First-principles data

r²SCAN-D4/SMD//B3LYP-D4 gives acid hydrolysis of the Si-O bond of Si(CH2OH)(OH)2-OSiH3 by H3O⁺ in water (cluster model of a low-k film or silane monolayer) (3 added explicit waters, c(etchant) = 1 mol/L, along the associative path) (remark: this method missed its lab check; probably too high, as the hydronium must stay beside the bond) a Gibbs free energy of activation ΔG‡ at 25 °C for the greatest climb from the reactants or any previously reached minimum of 76.6 kJ mol⁻¹ and a base-10 logarithm of the per-bond Eyring rate in s⁻¹ at 25 °C and an etchant concentration of 1 mol L⁻¹ of -0.6.
LC-ωPBE-D3(BJ)/SMD//B3LYP-D4 gives aqueous Si-O scission with H3PO4 as the etching species (Si(OSiH3)(OH)2-OSiH3 cluster for SiO2) (cluster-continuum, 1 added explicit waters, etchant at 1 M, addition–elimination via an adduct) (remark: this method missed its lab check) a Gibbs free energy of activation ΔG‡ at 25 °C for the greatest climb from the reactants or any previously reached minimum of 77.1 kJ mol⁻¹ and a base-10 logarithm of the per-bond Eyring rate in s⁻¹ at 25 °C and an etchant concentration of 1 mol L⁻¹ of -0.7.
DLPNO-CCSD(T)/CBS//B3LYP-D4 plus ωB97M-V/SMD solvation gives the aqueous Si(SiH3)3–Br + F⁻ reaction (Si–Br scission, cluster model of Si after halogen etching) (3 added explicit waters, c(etchant) = 1 mol/L, along the associative path) (remark: this method missed its lab check; rough, as its top isn't a saddle) a Gibbs free energy of activation ΔG‡ at 25 °C for the greatest climb from the reactants or any previously reached minimum of 40.6 kJ mol⁻¹ and a base-10 logarithm of the per-bond Eyring rate in s⁻¹ at 25 °C and an etchant concentration of 1 mol L⁻¹ of 5.7.
r²SCAN-D4/SMD//B3LYP-D4 predicts that the aqueous cleavage of the Si-O bond of Si(OH)3-OSn(OH)3 (a cluster model of a silicate of Sn) by water (helped by H3PO4) (3 further explicit waters, etchant at 1 mol/L, an alternative to the lowest path found, associative path) (remark: this method missed its lab check; the metal has fewer neighbors than in many solids, so may react far more easily than its film; the metal may hold too few waters; forms with a further bridge, which can be much lower, were left out) has a Gibbs free energy of activation ΔG‡ at 25 °C for the greatest climb from the reactants or any previously reached minimum of 63.8 kJ mol⁻¹.
ωB97M-V/SMD//B3LYP-D4 predicts that the reaction of H3O⁺(aq) with the AlN model cluster Al(NH2)2(NH3)-NHAl(NH2)2(NH3) that hydrolyzes the Al–N bond (3 additional explicit water molecules, 1 M etchant, hydrolysis) (remark: this method missed its lab check; the metal has fewer neighbors than in many solids, so may react far more easily than its film; the metal may hold too few waters; ωB97M-V's barriers on metals are below measured ones; forms with a further bridge, which can be much lower, were left out) has a Gibbs free energy of activation ΔG‡ at 25 °C for the greatest climb from the reactants or any previously reached minimum of 53.8 kJ mol⁻¹ and a base-10 logarithm of the per-bond Eyring rate in s⁻¹ at 25 °C and an etchant concentration of 1 mol L⁻¹ of 3.4.
ωB97M-V/SMD//B3LYP-D4 predicts that the reaction of the HF2⁻ anion with SiF3–NHSi(CH3)3 (model compound for SiCN) that cleaves the Si–N linkage in water (associative alternative to the lowest reaction path identified, at 1 M etchant with 3 more explicit waters) (remark: this method missed its lab check; rough, as a constrained structure stands in for a saddle; ωB97M-V's Si-N barriers are far below those from measured etch rates) has a Gibbs free energy of activation ΔG‡ at 25 °C for the greatest climb from the reactants or any previously reached minimum of 35.7 kJ mol⁻¹.
PBE0-D3(BJ)/SMD//B3LYP-D4 predicts that the aqueous cleavage of the Si-N bond of SiF3-N(SiH3)2 (a cluster model of silicon nitride) by water (2 further explicit waters, in pure water, an alternative to the lowest path found, associative path) (remark: this method missed its lab check; ωB97M-V's Si-N barriers are far below those from measured etch rates) has a Gibbs free energy of activation ΔG‡ at 25 °C for the greatest climb from the reactants or any previously reached minimum of 47.1 kJ mol⁻¹.
ωB97M-V/C-PCM//B3LYP-D4 predicts that the reaction of H3O⁺(aq) with the SiO2 model cluster Si(OH)3-OSiH3 that hydrolyzes the Si–O bond (6 added explicit waters, c(etchant) = 1 mol/L, along the associative path) (remark: this method missed its lab check; probably too high, as the hydronium must stay beside the bond) has a Gibbs free energy of activation ΔG‡ at 25 °C for the greatest climb from the reactants or any previously reached minimum of 75.9 kJ mol⁻¹ and a base-10 logarithm of the per-bond Eyring rate in s⁻¹ at 25 °C and an etchant concentration of 1 mol L⁻¹ of -0.5.
ωB97M-V/C-PCM//B3LYP-D4 gives the hydrolysis of the Si-Si bond in SiF3-SiH(SiH3)2 (a cluster model of silicon) in aqueous solution (in neat water with 3 additional explicit waters, associative route) (remark: this method missed its lab check) a Gibbs free energy of activation ΔG‡ at 25 °C for the greatest climb from the reactants or any previously reached minimum of 94.6 kJ mol⁻¹ and a decadic logarithm of the Eyring–Polanyi rate per bond in s⁻¹ at 25 °C in neat water of -3.8.
ωB97M-V/C-PCM//B3LYP-D4 predicts that HF/H3PO4-mediated aqueous cleavage of the Si-O bond, borosilicate glass cluster model Si(OH)3-OB(OH)2 (1 M pre-complexed etchant, +3 explicit H2O, associative route, alternative to the lowest route found) (remark: this method missed its lab check) has a Gibbs free energy of activation ΔG‡ at 25 °C for the greatest climb from the reactants or any previously reached minimum of 82.1 kJ mol⁻¹.
ωB97M-V/SMD//B3LYP-D4 predicts that the aqueous cleavage of the Si-O bond of Si(CH=CH2)(CH3)2-OSiH3 (a cluster model of a silylated oxide or low-k film) by water (helped by H3PO4) (plus 3 explicit H2O, etchant conc. 1 M, proceeding directly with no adduct on a path other than the lowest found) (remark: this method missed its lab check) has a Gibbs free energy of activation ΔG‡ at 25 °C for the greatest climb from the reactants or any previously reached minimum of 103.7 kJ mol⁻¹.
ωB97M-V/C-PCM//B3LYP-D4 predicts that the NH3-aided aqueous reaction of water with the SiGe model cluster Ge(SiH3)3-SiH3 that breaks the Ge–Si bond (3 extra explicit H2O, [etchant] = 1 M, direct route, no adduct) (remark: this method missed its lab check; ωB97M-V's barriers for Ge and SiGe are far above those from measured etch rates) has a Gibbs free energy of activation ΔG‡ at 25 °C for the greatest climb from the reactants or any previously reached minimum of 189.5 kJ mol⁻¹ and a base-10 logarithm of the per-bond Eyring rate in s⁻¹ at 25 °C and an etchant concentration of 1 mol L⁻¹ of -20.4.
DLPNO-CCSD(T)/CBS//B3LYP-D4 plus ωB97M-V/SMD solvation predicts that the aqueous cleavage of the Ti-N bond of TiF3-NH2 (a cluster model of the oxidised surface of a nitride of Ti) by HCl (3 further explicit waters, etchant at 1 mol/L, its parts already together, a path on which the metal first binds the new group) (remark: this method missed its lab check; the metal has fewer neighbors than in many solids, so may react far more easily than its film; the metal may hold too few waters; ωB97M-V's barriers on metals are below measured ones) has a Gibbs free energy of activation ΔG‡ at 25 °C for the greatest climb from the reactants or any previously reached minimum of 66.4 kJ mol⁻¹ and a log10 of the Eyring rate constant per bond (s⁻¹) at 25 °C and 1 M preassociated etchant of 1.2.
PBE0-D3(BJ)/SMD//B3LYP-D4 predicts that the B(OH)F-OSi(OH)3 + H2F3⁻ reaction in water (B–O cleavage, borosilicate glass cluster model) (3 added explicit waters, c(etchant) = 1 mol/L, along the associative path) (remark: this method missed its lab check; rough, as its top isn't a saddle) has a Gibbs free energy barrier at 25 °C (largest rise from the reactants or any preceding minimum, including off-path minima) of 41.5 kJ mol⁻¹ and a base-10 logarithm of the per-bond Eyring rate in s⁻¹ at 25 °C and an etchant concentration of 1 mol L⁻¹ of 5.5.
ωB97M-V/C-PCM//B3LYP-D4 predicts that the aqueous cleavage of the Si-N bond of Si(OH)3-N(SiH3)2 (a cluster model of silicon nitride) by water (helped by acetic acid) (3 further explicit waters, etchant at 1 mol/L, associative path) (remark: this method missed its lab check; ωB97M-V's Si-N barriers are far below those from measured etch rates) has a Gibbs free energy of activation ΔG‡ at 25 °C for the greatest climb from the reactants or any previously reached minimum of 82.9 kJ mol⁻¹ and a base-10 logarithm of the per-bond Eyring rate in s⁻¹ at 25 °C and an etchant concentration of 1 mol L⁻¹ of -1.7.
r²SCAN-D4/SMD//B3LYP-D4 predicts that the aqueous oxidation of the Si-C bond of Si(OH)F2-CH3 (a cluster model of a low-k organosilicate) by H2O2 (3 further explicit waters, etchant at 1 mol/L, an alternative to the lowest path found, multistep oxidation) (remark: this method missed its lab check) has a Gibbs free energy of activation ΔG‡ at 25 °C for the greatest climb from the reactants or any previously reached minimum of 92.5 kJ mol⁻¹.
PBE0-D3(BJ)/SMD//B3LYP-D4 gives Zr silicate Zr-O scission by HF with H3O⁺ (aqueous, cluster model ZrF3-OSi(OH)3) (extra explicit H2O: 3, etchant: 1 mol/L, preassociated, pathway: metal binds incoming ligand first) (remark: this method missed its lab check; the metal has fewer neighbors than in many solids, so may react far more easily than its film; the metal may hold too few waters; ωB97M-V's barriers on metals are below measured ones; forms with a further bridge, which can be much lower, were left out) a Gibbs free energy of activation ΔG‡ at 25 °C for the greatest climb from the reactants or any previously reached minimum of 37.4 kJ mol⁻¹ and a log10 of the Eyring rate constant per bond (s⁻¹) at 25 °C and 1 M preassociated etchant of 6.2.
PBE0-D3(BJ)/SMD//B3LYP-D4 predicts that the aqueous cleavage of the Si-Si bond of SiH(OH)-Si on an edge of a ten-atom cage cut from silicon and capped with H, as on a (100) face (a cluster model of silicon) by acid hydrolysis with H3O⁺ (3 extra explicit H2O, [etchant] = 1 M, direct route, no adduct) (remark: this method missed its lab check; probably too high, as the hydronium must stay beside the bond) has a Gibbs free energy of activation ΔG‡ at 25 °C for the greatest climb from the reactants or any previously reached minimum of 133.6 kJ mol⁻¹ and a base-10 logarithm of the per-bond Eyring rate in s⁻¹ at 25 °C and an etchant concentration of 1 mol L⁻¹ of -10.6.
ωB97M-V/C-PCM//B3LYP-D4 gives H2PO4⁻-mediated Si–N bond breaking in the Si(NH2)(OH)2-NHSiH3 cluster model of silicon nitride in water (associative alternative to the lowest reaction path identified, at 1 M etchant with 3 more explicit waters) (remark: this method missed its lab check; ωB97M-V's Si-N barriers are far below those from measured etch rates) a Gibbs free energy of activation ΔG‡ at 25 °C for the greatest climb from the reactants or any previously reached minimum of 46.2 kJ mol⁻¹.
ωB97M-V/SMD//B3LYP-D4 gives the breaking of the germanium–germanium bond in Ge(GeH3)2(OH)-GeH3 (a molecular model of germanium) by the OH⁻ anion with the N(CH3)4⁺ cation in water (direct reaction with 1 M pre-associated etchant without forming an adduct, 3 extra explicit solvent waters) (remark: this method missed its lab check; ωB97M-V's barriers for Ge and SiGe are far above those from measured etch rates) a Gibbs free energy of activation ΔG‡ at 25 °C for the greatest climb from the reactants or any previously reached minimum of 73.4 kJ mol⁻¹ and a log10 of the Eyring rate constant per bond (s⁻¹) at 25 °C and 1 M preassociated etchant of -0.1.
LC-ωPBE-D3(BJ)/SMD//B3LYP-D4 gives the aqueous cleavage of the Si-Ge bond of Si(GeH3)(OH)2-GeH3 (a cluster model of SiGe) by HF (2 further explicit waters, etchant at 1 mol/L, associative path) (remark: this method missed its lab check; ωB97M-V's barriers for Ge and SiGe are far above those from measured etch rates) a Gibbs free energy of activation ΔG‡ at 25 °C for the greatest climb from the reactants or any previously reached minimum of 86.8 kJ mol⁻¹ and a base-10 logarithm of the per-bond Eyring rate in s⁻¹ at 25 °C and an etchant concentration of 1 mol L⁻¹ of -2.4.
PBE0-D3(BJ)/SMD//B3LYP-D4 gives Ge–O bond cleavage in Ge(OH)-OGeOH (a cluster model of GeO) by H2O2 in aqueous solution with the reagent's O–O bond left intact (3 added explicit waters, c(etchant) = 1 mol/L, along the associative path) (remark: this method missed its lab check) a Gibbs free energy barrier at 25 °C (largest rise from the reactants or any preceding minimum, including off-path minima) of 37.6 kJ mol⁻¹ and a base-10 logarithm of the per-bond Eyring rate in s⁻¹ at 25 °C and an etchant concentration of 1 mol L⁻¹ of 6.2.
LC-ωPBE-D3(BJ)/SMD//B3LYP-D4 gives the aqueous etch step in which H2O cleaves the Si-Si bond of Si(OH)3-Si(SiH3)2GeH3 (cluster model of SiGe) (in neat water with 3 additional explicit waters, associative route) (remark: this method missed its lab check) a Gibbs free energy of activation ΔG‡ at 25 °C for the greatest climb from the reactants or any previously reached minimum of 86.9 kJ mol⁻¹ and a decadic logarithm of the Eyring–Polanyi rate per bond in s⁻¹ at 25 °C in neat water of -2.4.
ωB97M-V/SMD//B3LYP-D4 gives the aqueous oxidation of the Si-Sb bond of SiH2(OH)-SbH2 (a cluster model of antimony-doped silicon) by ClO⁻ (3 further explicit waters, etchant at 1 mol/L, an alternative to the lowest path found, multistep oxidation) (remark: this method missed its lab check; only the oxidant's O transfer was searched, and its Cl transfer may be much faster) a Gibbs free energy of activation ΔG‡ at 25 °C for the greatest climb from the reactants or any previously reached minimum of 35.7 kJ mol⁻¹.